Calculated properties

We ran r²SCAN ΔSCF on r²SCAN+rVV10 geometries on a surface N atom (bonded to 2 Si, and to Hf of the adsorbate; 1.5 Å below the adsorbate-free surface's top heavy atom) beside the adsorbed product of the step N-H* + HfBr4 → N-HfBr3* + HBr on NH2/NH-terminated β-Si3N4(0001) with 6.0 NH2 nm⁻² and 6.0 NH nm⁻² (coverage 0.67 per nm²) (remark: its lab check passed, but had no case like this; the product may have lower forms) and found that its N 1s XPS binding energy referred to the vacuum level of the surface before adsorption and calibrated to a single measured peak is 399.89 eV, its N 1s binding energy shift relative to the substrate peak is -0.53 eV, its N 1s initial-state shift vs. the substrate line is -0.32 eV and its ΔBE_final(N 1s) vs. substrate peak is -0.21 eV.